Calculated properties

crystal; case; theory; change in total magnetic moment of the cell on adding one Zn atom [Bohr magnetons]
orthorhombic magnesium tin nitride; Zn at an interstitial site; DFT (r2SCAN); 0.00